Relaxed structures from a DFT study of RuSi (Pm-3m); under a constant hydrostatic pressure of 8 GPa, in shear on (110) along [001]

They can include metastable forms, forms that only their symmetry keeps from distorting, and reference structures, such as a clean host or a free molecule. Many lattices were held, and may come from another functional.

The crystal (RuSi), relaxed in r2SCAN with the lattice free, under a hydrostatic pressure of 8 GPa:
{"group": "Pm-3m", "cell": {"a": 2.887}, "sites": [["Ru", "1a", 0, 0, 0], ["Si", "1b", 0.5, 0.5, 0.5]]}

The crystal (RuSi), relaxed in r2SCAN with its shear strain held at 1.4% and its other strains free, under a hydrostatic pressure of 8 GPa:
{"group": "C2/m", "cell": {"a": 4.084, "b": 4.083, "c": 2.887, "beta": 90.8}, "sites": [["Ru", "2a", 0, 0, 0], ["Si", "2d", 0, 0.5, 0.5]]}

The crystal (RuSi), relaxed in r2SCAN with its shear strain held at 3.5% and its other strains free, under a hydrostatic pressure of 8 GPa:
{"group": "C2/m", "cell": {"a": 4.087, "b": 4.084, "c": 2.888, "beta": 92.0}, "sites": [["Ru", "2a", 0, 0, 0], ["Si", "2d", 0, 0.5, 0.5]]}

The crystal (RuSi), relaxed in r2SCAN with its shear strain held at 7% and its other strains free, under a hydrostatic pressure of 8 GPa:
{"group": "C2/m", "cell": {"a": 4.108, "b": 4.08, "c": 2.891, "beta": 93.99}, "sites": [["Ru", "2a", 0, 0, 0], ["Si", "2d", 0, 0.5, 0.5]]}

The crystal (RuSi), relaxed in r2SCAN with its shear strain held at 10.5% and its other strains free, under a hydrostatic pressure of 8 GPa:
{"group": "C2/m", "cell": {"a": 4.147, "b": 4.067, "c": 2.895, "beta": 95.93}, "sites": [["Ru", "2a", 0, 0, 0], ["Si", "2d", 0, 0.5, 0.5]]}

The crystal (RuSi), relaxed in r2SCAN with its shear strain held at 14% and its other strains free, under a hydrostatic pressure of 8 GPa:
{"group": "C2/m", "cell": {"a": 4.204, "b": 4.047, "c": 2.899, "beta": 97.82}, "sites": [["Ru", "2a", 0, 0, 0], ["Si", "2d", 0, 0.5, 0.5]]}

The crystal (RuSi), relaxed in r2SCAN with its shear strain held at 17.5% and its other strains free, under a hydrostatic pressure of 8 GPa:
{"group": "C2/m", "cell": {"a": 4.272, "b": 4.022, "c": 2.906, "beta": 99.63}, "sites": [["Ru", "2a", 0, 0, 0], ["Si", "2d", 0, 0.5, 0.5]]}

The crystal (RuSi), relaxed in r2SCAN with its shear strain held at 21% and its other strains free, under a hydrostatic pressure of 8 GPa:
{"group": "C2/m", "cell": {"a": 4.352, "b": 3.993, "c": 2.913, "beta": 101.36}, "sites": [["Ru", "2a", 0, 0, 0], ["Si", "2d", 0, 0.5, 0.5]]}

The crystal (RuSi), relaxed in r2SCAN with its shear strain held at 24.5% and its other strains free, under a hydrostatic pressure of 8 GPa:
{"group": "C2/m", "cell": {"a": 4.437, "b": 3.964, "c": 2.922, "beta": 103.03}, "sites": [["Ru", "2a", 0, 0, 0], ["Si", "2d", 0, 0.5, 0.5]]}

The crystal (RuSi), relaxed in r2SCAN with its shear strain held at 31.5% and its other strains free, under a hydrostatic pressure of 8 GPa:
{"group": "C2/m", "cell": {"a": 4.615, "b": 3.912, "c": 2.941, "beta": 106.18}, "sites": [["Ru", "2a", 0, 0, 0], ["Si", "2d", 0, 0.5, 0.5]]}

The crystal (RuSi), relaxed in r2SCAN with its shear strain held at 35% and its other strains free, under a hydrostatic pressure of 8 GPa:
{"group": "C2/m", "cell": {"a": 4.703, "b": 3.891, "c": 2.952, "beta": 107.69}, "sites": [["Ru", "2a", 0, 0, 0], ["Si", "2d", 0, 0.5, 0.5]]}

The crystal (RuSi), relaxed in r2SCAN with its shear strain held at 28% and its other strains free, under a hydrostatic pressure of 8 GPa:
{"group": "C2/m", "cell": {"a": 4.525, "b": 3.937, "c": 2.931, "beta": 104.64}, "sites": [["Ru", "2a", 0, 0, 0], ["Si", "2d", 0, 0.5, 0.5]]}

The crystal (RuSi), relaxed in PBEsol with the lattice free, under a hydrostatic pressure of 8 GPa:
{"group": "Pm-3m", "cell": {"a": 2.885}, "sites": [["Ru", "1a", 0, 0, 0], ["Si", "1b", 0.5, 0.5, 0.5]]}

The crystal (RuSi), relaxed in PBEsol with its shear strain held at 1.4% and its other strains free, under a hydrostatic pressure of 8 GPa:
{"group": "C2/m", "cell": {"a": 4.08, "b": 4.08, "c": 2.885, "beta": 90.8}, "sites": [["Ru", "2a", 0, 0, 0], ["Si", "2d", 0, 0.5, 0.5]]}

The crystal (RuSi), relaxed in PBEsol with its shear strain held at 3.5% and its other strains free, under a hydrostatic pressure of 8 GPa:
{"group": "C2/m", "cell": {"a": 4.084, "b": 4.08, "c": 2.885, "beta": 92.0}, "sites": [["Ru", "2a", 0, 0, 0], ["Si", "2d", 0, 0.5, 0.5]]}

The crystal (RuSi), relaxed in PBEsol with its shear strain held at 7% and its other strains free, under a hydrostatic pressure of 8 GPa:
{"group": "C2/m", "cell": {"a": 4.106, "b": 4.074, "c": 2.888, "beta": 93.99}, "sites": [["Ru", "2a", 0, 0, 0], ["Si", "2d", 0, 0.5, 0.5]]}

The crystal (RuSi), relaxed in PBEsol with its shear strain held at 10.5% and its other strains free, under a hydrostatic pressure of 8 GPa:
{"group": "C2/m", "cell": {"a": 4.147, "b": 4.059, "c": 2.891, "beta": 95.93}, "sites": [["Ru", "2a", 0, 0, 0], ["Si", "2d", 0, 0.5, 0.5]]}

The crystal (RuSi), relaxed in PBEsol with its shear strain held at 14% and its other strains free, under a hydrostatic pressure of 8 GPa:
{"group": "C2/m", "cell": {"a": 4.204, "b": 4.038, "c": 2.895, "beta": 97.81}, "sites": [["Ru", "2a", 0, 0, 0], ["Si", "2d", 0, 0.5, 0.5]]}

The crystal (RuSi), relaxed in PBEsol with its shear strain held at 17.5% and its other strains free, under a hydrostatic pressure of 8 GPa:
{"group": "C2/m", "cell": {"a": 4.273, "b": 4.014, "c": 2.901, "beta": 99.62}, "sites": [["Ru", "2a", 0, 0, 0], ["Si", "2d", 0, 0.5, 0.5]]}

The crystal (RuSi), relaxed in PBEsol with its shear strain held at 21% and its other strains free, under a hydrostatic pressure of 8 GPa:
{"group": "C2/m", "cell": {"a": 4.352, "b": 3.985, "c": 2.908, "beta": 101.35}, "sites": [["Ru", "2a", 0, 0, 0], ["Si", "2d", 0, 0.5, 0.5]]}

The crystal (RuSi), relaxed in PBEsol with its shear strain held at 24.5% and its other strains free, under a hydrostatic pressure of 8 GPa:
{"group": "C2/m", "cell": {"a": 4.435, "b": 3.958, "c": 2.915, "beta": 103.02}, "sites": [["Ru", "2a", 0, 0, 0], ["Si", "2d", 0, 0.5, 0.5]]}

The crystal (RuSi), relaxed in PBEsol with its shear strain held at 31.5% and its other strains free, under a hydrostatic pressure of 8 GPa:
{"group": "C2/m", "cell": {"a": 4.61, "b": 3.906, "c": 2.933, "beta": 106.19}, "sites": [["Ru", "2a", 0, 0, 0], ["Si", "2d", 0, 0.5, 0.5]]}

The crystal (RuSi), relaxed in PBEsol with its shear strain held at 35% and its other strains free, under a hydrostatic pressure of 8 GPa:
{"group": "C2/m", "cell": {"a": 4.698, "b": 3.885, "c": 2.942, "beta": 107.69}, "sites": [["Ru", "2a", 0, 0, 0], ["Si", "2d", 0, 0.5, 0.5]]}

The crystal (RuSi), relaxed in PBEsol with its shear strain held at 38.5% and its other strains free, under a hydrostatic pressure of 8 GPa:
{"group": "C2/m", "cell": {"a": 4.786, "b": 3.865, "c": 2.95, "beta": 109.16}, "sites": [["Ru", "2a", 0, 0, 0], ["Si", "2d", 0, 0.5, 0.5]]}

The crystal (RuSi), relaxed in PBEsol with its shear strain held at 28% and its other strains free, under a hydrostatic pressure of 8 GPa:
{"group": "C2/m", "cell": {"a": 4.522, "b": 3.931, "c": 2.924, "beta": 104.63}, "sites": [["Ru", "2a", 0, 0, 0], ["Si", "2d", 0, 0.5, 0.5]]}

The crystal (RuSi), relaxed in RPBE with the lattice free, under a hydrostatic pressure of 8 GPa:
{"group": "Pm-3m", "cell": {"a": 2.918}, "sites": [["Ru", "1a", 0, 0, 0], ["Si", "1b", 0.5, 0.5, 0.5]]}

The crystal (RuSi), relaxed in RPBE with its shear strain held at 1.4% and its other strains free, under a hydrostatic pressure of 8 GPa:
{"group": "C2/m", "cell": {"a": 4.128, "b": 4.128, "c": 2.919, "beta": 90.8}, "sites": [["Ru", "2a", 0, 0, 0], ["Si", "2d", 0, 0.5, 0.5]]}

The crystal (RuSi), relaxed in RPBE with its shear strain held at 3.5% and its other strains free, under a hydrostatic pressure of 8 GPa:
{"group": "C2/m", "cell": {"a": 4.131, "b": 4.128, "c": 2.919, "beta": 92.0}, "sites": [["Ru", "2a", 0, 0, 0], ["Si", "2d", 0, 0.5, 0.5]]}

The crystal (RuSi), relaxed in RPBE with its shear strain held at 7% and its other strains free, under a hydrostatic pressure of 8 GPa:
{"group": "C2/m", "cell": {"a": 4.153, "b": 4.122, "c": 2.922, "beta": 93.99}, "sites": [["Ru", "2a", 0, 0, 0], ["Si", "2d", 0, 0.5, 0.5]]}

The crystal (RuSi), relaxed in RPBE with its shear strain held at 10.5% and its other strains free, under a hydrostatic pressure of 8 GPa:
{"group": "C2/m", "cell": {"a": 4.194, "b": 4.108, "c": 2.926, "beta": 95.93}, "sites": [["Ru", "2a", 0, 0, 0], ["Si", "2d", 0, 0.5, 0.5]]}

The crystal (RuSi), relaxed in RPBE with its shear strain held at 14% and its other strains free, under a hydrostatic pressure of 8 GPa:
{"group": "C2/m", "cell": {"a": 4.252, "b": 4.085, "c": 2.931, "beta": 97.81}, "sites": [["Ru", "2a", 0, 0, 0], ["Si", "2d", 0, 0.5, 0.5]]}

The crystal (RuSi), relaxed in RPBE with its shear strain held at 17.5% and its other strains free, under a hydrostatic pressure of 8 GPa:
{"group": "C2/m", "cell": {"a": 4.322, "b": 4.059, "c": 2.937, "beta": 99.62}, "sites": [["Ru", "2a", 0, 0, 0], ["Si", "2d", 0, 0.5, 0.5]]}

The crystal (RuSi), relaxed in RPBE with its shear strain held at 21% and its other strains free, under a hydrostatic pressure of 8 GPa:
{"group": "C2/m", "cell": {"a": 4.403, "b": 4.029, "c": 2.945, "beta": 101.35}, "sites": [["Ru", "2a", 0, 0, 0], ["Si", "2d", 0, 0.5, 0.5]]}

The crystal (RuSi), relaxed in RPBE with its shear strain held at 24.5% and its other strains free, under a hydrostatic pressure of 8 GPa:
{"group": "C2/m", "cell": {"a": 4.488, "b": 4.0, "c": 2.954, "beta": 103.02}, "sites": [["Ru", "2a", 0, 0, 0], ["Si", "2d", 0, 0.5, 0.5]]}

The crystal (RuSi), relaxed in RPBE with its shear strain held at 35% and its other strains free, under a hydrostatic pressure of 8 GPa:
{"group": "C2/m", "cell": {"a": 4.754, "b": 3.926, "c": 2.983, "beta": 107.69}, "sites": [["Ru", "2a", 0, 0, 0], ["Si", "2d", 0, 0.5, 0.5]]}

The crystal (RuSi), relaxed in RPBE with its shear strain held at 38.5% and its other strains free, under a hydrostatic pressure of 8 GPa:
{"group": "C2/m", "cell": {"a": 4.844, "b": 3.906, "c": 2.992, "beta": 109.15}, "sites": [["Ru", "2a", 0, 0, 0], ["Si", "2d", 0, 0.5, 0.5]]}

The crystal (RuSi), relaxed in RPBE with its shear strain held at 42% and its other strains free, under a hydrostatic pressure of 8 GPa:
{"group": "C2/m", "cell": {"a": 4.934, "b": 3.887, "c": 3.001, "beta": 110.57}, "sites": [["Ru", "2a", 0, 0, 0], ["Si", "2d", 0, 0.5, 0.5]]}

The crystal (RuSi), relaxed in RPBE with its shear strain held at 28% and its other strains free, under a hydrostatic pressure of 8 GPa:
{"group": "C2/m", "cell": {"a": 4.576, "b": 3.973, "c": 2.964, "beta": 104.63}, "sites": [["Ru", "2a", 0, 0, 0], ["Si", "2d", 0, 0.5, 0.5]]}

The crystal (RuSi), relaxed in RPBE with its shear strain held at 31.5% and its other strains free, under a hydrostatic pressure of 8 GPa:
{"group": "C2/m", "cell": {"a": 4.665, "b": 3.948, "c": 2.973, "beta": 106.18}, "sites": [["Ru", "2a", 0, 0, 0], ["Si", "2d", 0, 0.5, 0.5]]}
